With PBEsol, we obtain for D022 niobium trialuminide an electronic DOS in a window of about ±0.2 eV centered on the Fermi energy of 0.133 states/eV per atom.
Calculations on the (11-20) BiIn2 surface (P6_3/mmc) (8.1 Å thick) with PW91 yield an electronic DOS in a window of about ±0.2 eV centered on the Fermi energy of 0.354 states/eV per atom.
With PBE, we obtain for Sn2CGe (P3m1) an electronic DOS in a window of about ±0.2 eV centered on the Fermi energy of 0.225 states/eV per atom and an avg. Fermi velocity v_F of 3.838 10⁵ m/s.
With PBEsol, we obtain for the (110) fcc cobalt surface (8.6 Å thick) an electronic DOS in a window of about ±0.2 eV centered on the Fermi energy of 1.101 states/eV per atom, a spin polarization around the Fermi energy of -72.21 % and a largest atomic spin magnetic moment of 1.894 Bohr magnetons.
Calculations on the (010) NbSi4Ti surface (Amm2) (7.0 Å thick) with PBEsol yield an electronic DOS in a window of about ±0.2 eV centered on the Fermi energy of 0.503 states/eV per atom.
Calculations on HfTe4V (P2/m) with LDA yield an electronic DOS in a window of about ±0.2 eV centered on the Fermi energy of 0.583 states/eV per atom, a spin polarization around the Fermi energy of 51.90 % and a largest atomic spin magnetic moment of 1.176 Bohr magnetons.
Calculations on the (111) surface of Sn (Fm-3m) (8.2 Å film) with LDA yield an electronic DOS in a window of about ±0.2 eV centered on the Fermi energy of 0.609 states/eV per atom.
Calculations on the (001) CrB-type nickel monoboride surface (8.9 Å thick) with r2SCAN yield an electronic DOS in a window of about ±0.2 eV centered on the Fermi energy of 0.262 states/eV per atom.
With revPBE, we obtain for Al3Cu2 (P-3m1) an electronic DOS in a window of about ±0.2 eV centered on the Fermi energy of 0.276 states/eV per atom.
Calculations on fcc titanium with AM05 yield an electronic DOS in a window of about ±0.2 eV centered on the Fermi energy of 1.649 states/eV per atom and an avg. Fermi velocity v_F of 3.543 10⁵ m/s.
With r2SCAN, we obtain for the (11-20) surface of TiS (P-6m2) (11.2 Å film) an electronic DOS in a window of about ±0.2 eV centered on the Fermi energy of 0.592 states/eV per atom.
Calculations on AuGaTe2 (P3m1) with PBE+D3(BJ) yield an electronic DOS in a window of about ±0.2 eV centered on the Fermi energy of 0.358 states/eV per atom.
With revPBE+SOC, we obtain for the (110) surface of Pt (Fm-3m) (12.6 Å film) an electronic DOS in a window of about ±0.2 eV centered on the Fermi energy of 1.720 states/eV per atom.
Calculations on a two-dimensional crystal of HfSTe (P3m1) (3-layer-thick film) with LDA yield an electronic DOS in a window of about ±0.2 eV centered on the Fermi energy of 0.244 states/eV per atom.
Calculations on a slab model of the (110) surface of CuHf2Pt (approx. thickness 9 Å, Mn instead of the outermost Cu) with r2SCAN yield an electronic DOS in a window of about ±0.2 eV centered on the Fermi energy of 0.709 states/eV per atom.
Calculations on face-centered tetragonal indium with r2SCAN yield an electronic DOS in a window of about ±0.2 eV centered on the Fermi energy of 0.442 states/eV per atom and an avg. Fermi velocity v_F of 15.28 10⁵ m/s.
Calculations on the (11-20) Al3Cu surface (R-3m) (7.1 Å thick) with PBE yield an electronic DOS in a window of about ±0.2 eV centered on the Fermi energy of 0.293 states/eV per atom.
Calculations on the (001) surface of PtCu4 (Immm) (13.0 Å film) with r2SCAN yield an electronic DOS in a window of about ±0.2 eV centered on the Fermi energy of 0.380 states/eV per atom.
With PW91, we obtain for ZrTiSi2 (P21/m) an electronic DOS in a window of about ±0.2 eV centered on the Fermi energy of 0.298 states/eV per atom.
With PBEsol, we obtain for the (010) surface of RhWO2S2 (Cmmm) (16.0 Å film) an electronic DOS in a window of about ±0.2 eV centered on the Fermi energy of 0.665 states/eV per atom.
Calculations on TaSiC2 (R3m) with PBE yield an electronic DOS in a window of about ±0.2 eV centered on the Fermi energy of 0.379 states/eV per atom and an avg. Fermi velocity v_F of 3.760 10⁵ m/s.
Calculations on the (001) surface of WMoSi4 (I41/amd) (11.7 Å film) with r2SCAN yield an electronic DOS in a window of about ±0.2 eV centered on the Fermi energy of 0.282 states/eV per atom.
Calculations on a slab model of the (111) surface of AlZr3 (thickness ≈ 8 Å) with PBE yield an electronic DOS in a window of about ±0.2 eV centered on the Fermi energy of 1.810 states/eV per atom.
Calculations on the (11-20) CoCu surface (P-6m2) (5.0 Å thick) with PBE yield an electronic DOS in a window of about ±0.2 eV centered on the Fermi energy of 1.076 states/eV per atom, a spin polarization around the Fermi energy of -68.80 % and a largest atomic spin magnetic moment of 1.871 Bohr magnetons.